* Ta3B4 (Immm), +2.4% biaxial strain in the (001) plane, other dimensions held: DFT (PBEsol) density of states N(E) averaged over approximately EF ± 0.2 eV 0.284 states/eV per atom, elastic strain energy 24.80 meV per atom, mean biaxial stress (tension positive) 16.09 GPa
* monoclinic SnTiSe4 (C2/m): SCAN+rVV10 density of states N(E) averaged over approximately EF ± 0.2 eV 0.291 states/eV per atom
* tetragonal WFe2Ni (P4/mmm), -1.6% biaxial strain parallel to (001): DFT (PBEsol) density of states N(E) averaged over approximately EF ± 0.2 eV 0.789 states/eV per atom, average Fermi velocity 2.738 10⁵ m/s, spin polarisation near the Fermi level -35.55 %, highest spin moment of any atom 1.015 Bohr magnetons, magnetocrystalline anisotropy K per atom (K > 0 for an easy axis) 0.109 meV per atom, MAE density (easy axis if positive) 1.552 MJ/m³
* rhombohedral LaAu (R-3m): hybrid DFT (HSE06) density of states N(E) averaged over approximately EF ± 0.2 eV 0.820 states/eV per atom, average Fermi velocity 5.098 10⁵ m/s
* Zr4AlSiC2 (P-6m2), on the lattice of Zr4GaSiC2: MS2 density of states N(E) averaged over approximately EF ± 0.2 eV 0.367 states/eV per atom
* hexagonal Sc2InTe (P63/mmc), in the Sc2InSe lattice: DFT (PBEsol) density of states N(E) averaged over approximately EF ± 0.2 eV 0.603 states/eV per atom, G_VRH 40.41 GPa, Young's modulus E in the Hill approximation 107.3 GPa, C11 131.1 GPa, C12 77.79 GPa, C13 94.44 GPa
* trigonal CoNiW2P4 (P-3m1), pressure: 4.5 GPa: LAK density of states N(E) averaged over approximately EF ± 0.2 eV 0.295 states/eV per atom
* orthorhombic Mn4FeCo3 (Pmmm): DFT (r2SCAN) density of states N(E) averaged over approximately EF ± 0.2 eV 0.645 states/eV per atom, spin polarisation near the Fermi level 84.40 %, highest spin moment of any atom 3.043 Bohr magnetons
* ErZrBi (P4/nmm), at 3 GPa: hybrid DFT (HSE06) (remark: doubtful) density of states N(E) averaged over approximately EF ± 0.2 eV 1.183 states/eV per atom
* monoclinic TaWPtS6 (Cm): DFT (LDA) (remark: doubtful: the average over energy may be far from the value at the Fermi level itself, and can even change the other way) density of states N(E) averaged over approximately EF ± 0.2 eV 0.421 states/eV per atom
* orthorhombic CrWN2 (Pmm2), -0.8% biaxial strain parallel to (001): DFT (r2SCAN) density of states N(E) averaged over approximately EF ± 0.2 eV 0.622 states/eV per atom, average Fermi velocity 3.300 10⁵ m/s, elastic strain energy 3.281 meV per atom, mean biaxial stress (tension positive) -7.149 GPa
* Ge3Si4C3 (R3m), +4.5% uniaxial strain along [11-20]: rMS-RPBEl density of states N(E) averaged over approximately EF ± 0.2 eV 0.102 states/eV per atom